First-principles data

Formula, Symmetry, Method, Remark, ΔE_mix vs. P-3m1 Ti2C and P-3m1 Ta2C [meV per atom]
TiTa3C2, P-3m1, optB88-vdW, doubtful: it includes the strain energy of another functional's geometry, -4.377